Calculated properties

Crystal; Symmetry; Case; Functional; Result
CoSi2; Fm-3m, cubic; cleavage on the (211) plane, fluorite phase, cleavage across a 1.08 Å interlayer gap, exposing cobalt and silicon on each face; r²SCAN; "traction at a rigid opening displacement of 0.15 Å 18.4 GPa; traction at a rigid opening displacement of 0.3 Å 28.0 GPa; traction at a rigid opening displacement of 0.45 Å 31.9 GPa; traction at a rigid opening displacement of 0.51 Å 32.1 GPa; traction at a rigid opening displacement of 0.6 Å 31.7 GPa; traction at a rigid opening displacement of 0.8 Å 28.5 GPa"
MoTe2; P63/mmc, hexagonal; cleavage on the (0001) plane, polytype: 2H, plane spacing at the cut: 3.52 Å, termination: Te on each face; r2SCAN+rVV10; "traction at a rigid opening displacement of 0.15 Å 0.74 GPa; traction at a rigid opening displacement of 0.3 Å 1.19 GPa; traction at a rigid opening displacement of 0.45 Å 1.46 GPa; traction at a rigid opening displacement of 0.6 Å 1.57 GPa; traction at a rigid opening displacement of 0.74 Å 1.60 GPa; traction at a rigid opening displacement of 0.8 Å 1.59 GPa"